Calculated properties

- Ra5Sc4O11 (I4/mmm): HSE06 calculated band gap E<sub>g</sub> 3.02 eV
- Y2ZrNi2 (R-3): r²SCAN ΔE<sub>f</sub> -0.28 eV atom⁻¹
- Ca<sub>4</sub>Bi<sub>2</sub>Se (Cc, monoclinic): r2SCAN+rVV10 volume 29.7 Å³/atom
- Ni<sub>6</sub>Sn<sub>2</sub>Si (P-62m, hexagonal): r²SCAN theoretical density 8.67 g/cm3, ΔE vs. competing phases 86 meV atom⁻¹, atomization energy per atom 4.57 eV atom⁻¹, electronic density of states at the Fermi level N(E<sub>F</sub>) 0.26 per eV per atom
- Rh<sub>2</sub>Ge(012) surface (Pnma, orthorhombic): r²SCAN surface energy γ 1.92 J/m^2
- Si: silicon with 2 Sn added and 3 Si removed, structure df6f35: PBEsol E − E<sub>start</sub> -0.53 eV
- Ir/BaZrO<sub>3</sub> (BO<sub>2</sub> termination, ε = −2%, Pb and Ti in the oxide surface region): PBE EOT of the interfacial dead layer -0.0201 Å of SiO₂, work of separation per unit area 2.68 J/m^2
- Ga<sub>19</sub>In<sub>17</sub>N<sub>36</sub>:Ca (30 nm thick): HSE06 configuration-coordinate curves, with band edges from PBE+U shifted to HSE06 capture barrier for electrons 0.256 eV
- Sr<sub>2</sub>Pd<sub>6</sub>Tl(001) surface (C2/m, monoclinic), alternative slab cut: r²SCAN surface energy γ 0.91 J/m^2
- Ba3InN (Pm-3m): r2SCAN+rVV10 maximum local magnetic moment 0.64 Bohr magnetons, net magnetization 0.00 T, Fermi-level spin polarization magnitude 0.0 %, E(lowest non-FM order) − E(FM) -16 meV per magnetic atom
- YNb2N4 (C2/m): r²SCAN ΔE<sub>f</sub> -1.36 eV atom⁻¹
- NaPt<sub>3</sub>B(210) surface (Pm-3m, cubic): r2SCAN+rVV10 surface energy γ 1.69 J/m^2
- LiScRuGe (F-43m, cubic): r²SCAN theoretical density 6.30 g/cm3, atomization energy per atom 4.42 eV atom⁻¹, electronic density of states at the Fermi level N(E<sub>F</sub>) 0.708 per eV per atom
- layer of Ga<sub>3</sub>InPAs<sub>3</sub> on +0%-strained GaAs, starting with the anion plane: PBEsol absolute strain in the barrier layer 0.911 %
- Hf<sub>2</sub>SiO<sub>6</sub> (I4<sub>1</sub>/a, tetragonal): r²SCAN ΔE<sub>f</sub> -3.48 eV atom⁻¹
- Lu2Pd (I4/mmm), compare: structure: PBEsol PBEsol equilibrium volume 22.80 Å³/atom, PBEsol formation energy -0.553 eV atom⁻¹